First-principles data

1. Si, palladium–hydrogen defect pair (Pd_{Si}–H_{i}), net magnetization 0 μB (q = +1), 1 μB (q = 0): DD-r2SCAN (remark: such values missed their lab check) photon energy of vertical emission on electron capture at charge +1, if radiative 0.62 eV, vertical optical transition energy for electron ionization at q = 0 0.87 eV, vertical emission energy for radiative capture of a hole by the defect in charge state 0 0.28 eV, vertical optical ionization energy, hole to the valence band, initial charge state +1 0.53 eV
2. β-Si3N4, zinc substitutional on silicon (ZnSi), net magnetization 1 μB (q = -1), 0 μB (q = -2): DD-r2SCAN (remark: such values missed their lab check) photon energy of vertical emission on electron capture at charge -1, if radiative 3.90 eV, vertical optical transition energy for electron ionization at q = -2 5.72 eV, vertical emission energy for radiative capture of a hole by the defect in charge state -2 1.23 eV, vertical optical ionization energy, hole to the valence band, initial charge state -1 3.05 eV